First-principles data

Formula; Space group; System; Theory; Remark; Surface formation energy [J m⁻²]
LiLa2Rh4As3(111); P-4m2, no. 115; -; r²SCAN; -; 1.14
NbCr2GaC2; P63/mmc; (20-21) surface; r²SCAN; -; 2.03
orthorhombic TiNiSi; Pnma; (210) surface, no spin; r²SCAN; -; 2.25
Mn2Fe2Co(10-10); R-3m, no. 166; -; r²SCAN; -; 2.10
K3BI6(112); C2/m, no. 12; -; r²SCAN; -; 0.07
Nb6Mn6Zn2GeSi3(10-11); P-6, no. 174; -; r²SCAN; -; 2.09
Ni4AlSi3(11-1); Pm, no. 6; spin-unpolarized; r²SCAN; -; 1.92
NiZnP2(10-12); P-3m1, no. 164; spin-unpolarized; r²SCAN; -; 0.60
Ir2WO6(110); Pna21, no. 33; -; r²SCAN; -; 1.80
CrPt(100); C2/m, no. 12; -; r²SCAN; perhaps lowered by a distortion; 1.68
LiCdBi(100); Pnma, no. 62; -; r2SCAN+rVV10; -; 0.33
Mn4B6O12Te; I-43m; (310) surface; r2SCAN+U; -; 0.85